{"formula": "rhombohedral AlLaO3", "sg": "R-3c", "case": "Sb diffusing interstitially, path: the lowest for long-range travel, charge +3", "xc": "r2SCAN meta-GGA", "remark": "rough, as the host's stress is far from linear; a rival form or path lies close; an unconfirmed saddle; not checked against measurements", "E_m(ΔV/V_0 = -1.5%, hydrostatic strain) [eV]": 1.893, "E_m(ΔV/V_0 = +1.5%, hydrostatic strain) [eV]": 1.678, "E_m at +2% biaxial (001) in-plane strain [eV]": 1.510}